Crystal  Symmetry  Case  Theory  Result
orthorhombic NiCuRuW  Pmmm  -  MS-B86bl  DOS within ~0.4 eV of E_F 0.700 states/eV per atom
Ti3Cu2Al4  C2/m  (001) surface, 6.8 Å film  DFT-PBEsol  DOS within ~0.2 eV of E_F 0.803 states/eV per atom
rhombohedral CuCo  R-3m  -  EAM (force field)  volume per atom 11 Å³/atom
Y2PdGa  Fm-3m  -  MACE-MPA-0 (machine-learned potential)  isotropic aggregate V_P 4.202 km/s; transverse acoustic velocity v_T in polycrystalline form 2.142 km/s; Debye temperature Θ_D from the average sound velocity 252.6 K